Computed values

Within r2SCAN, NbIr2Co (Amm2, #38) is found to have a ΔEf of -0.44 eV atom⁻¹.
Within LDA, iron monostannide (P6/mmm, #191) is found to have a ΔEf of -0.06 eV atom⁻¹.
Within TPSS, Pb3SrTa2O9 (P-3m1, #164) (remark: doubtful: it includes the strain energy of another functional's geometry) is found to have a ΔEf of -2.21 eV atom⁻¹.
C2H12In2N2 (P21/c, #14) was studied in PET-MAD-S 1.6+D3(BJ) (machine-learned potential), where its ΔEf equals 0.02 eV atom⁻¹.
Within HSE06, NbMn2Ga (Fm-3m) (spins ferromagnetic) (remark: doubtful) is found to have a ΔEf of -0.12 eV atom⁻¹.
Ge2RhSe2Te2 (C2/m, #12) was studied in rev-vdW-DF2, where its ΔEf equals -0.24 eV atom⁻¹.
Within r2SCAN, CoPd3Ge2Si2 (P4mm, #99) (remark: doubtful: it includes the strain energy of another functional's geometry) is found to have a ΔEf of -0.31 eV atom⁻¹.
Within TPSS, SrPbZnSb2 (Cmc21, #36) (remark: doubtful: it includes the strain energy of another functional's geometry) is found to have a ΔEf of -0.42 eV atom⁻¹.
Within r2SCAN, Y2SnGeO7 (Cm, #8) is found to have a ΔEf of -2.79 eV atom⁻¹.
Within r2SCAN, Sm2ZnSi (P4/mmm, #123) is found to have a ΔEf of -0.41 eV atom⁻¹.
ScSnF5 (Immm) was studied in r2SCAN, where its ΔEf equals -3.39 eV atom⁻¹.
Zr3S4Te2 (P-3m1, #164) was studied in r2SCAN+D3(BJ), where its ΔEf equals -1.58 eV atom⁻¹.